r2SCAN gives monoclinic PtIrCa4 [C2/c] a nearest neighbours (Ca–Ir) of 2.87 Å and a nearest neighbours (Ca–Pt) of 2.93 Å.

r2SCAN gives orthorhombic Cr3WV [Cmcm] a nearest neighbours (Cr–Cr) of 2.54 Å, a nearest neighbours (W–Cr) of 2.56 Å and a nearest neighbours (V–Cr) of 2.57 Å.

r2SCAN predicts that orthorhombic NiCoP2 [Pmc2_1] has a nearest neighbours (Co–P) of 2.22 Å and a nearest neighbours (Ni–P) of 2.27 Å.

r2SCAN+rVV10 gives rhombohedral PbCa3I8 [R-3m] a nearest neighbours (Ca–I) of 3.13 Å and a nearest neighbours (Pb–I) of 3.22 Å.

r2SCAN+rVV10 gives monoclinic C8H10N2O2 [P2_1] a nearest neighbours (H–N) of 1.02 Å, a nearest neighbours (C–H) of 1.08 Å and a nearest neighbours (C–O) of 1.24 Å.

r2SCAN+rVV10 predicts that trigonal cesium tellurite [P321] has a nearest neighbours (Te–O) of 1.86 Å and a nearest neighbours (Cs–O) of 2.95 Å.

r2SCAN gives tetragonal Sn3Ni12Mn [P4/mmm] a nearest neighbours (Mn–Ni) of 2.50 Å, a nearest neighbours (Ni–Ni) of 2.50 Å and a nearest neighbours (Ni–Sn) of 2.59 Å.

r2SCAN+rVV10 gives trigonal Au6TlCs3S5 [P31m] a nearest neighbours (Au–S) of 2.31 Å, a nearest neighbours (Tl–S) of 3.01 Å and a nearest neighbours (Cs–S) of 3.48 Å.

r2SCAN+rVV10 predicts that monoclinic Sn2La6Te3Se [C2/m] has a nearest neighbours (La–Se) of 3.14 Å, a nearest neighbours (La–Sn) of 3.14 Å and a nearest neighbours (La–Te) of 3.27 Å.

r2SCAN predicts that CaTiN2 [R-3m] has a nearest neighbours (Ti–N) of 2.12 Å and a nearest neighbours (Ca–N) of 2.42 Å.

r2SCAN+U gives monoclinic Cu2CaRb3F9 [C2] a nearest neighbours (Cu–F) of 1.89 Å, a nearest neighbours (Ca–F) of 2.18 Å and a nearest neighbours (Rb–F) of 2.81 Å.

r2SCAN+rVV10 predicts that monoclinic La6SiSb2S3 [C2/m] has a nearest neighbours (La–S) of 2.98 Å, a nearest neighbours (La–Si) of 3.04 Å and a nearest neighbours (La–Sb) of 3.16 Å.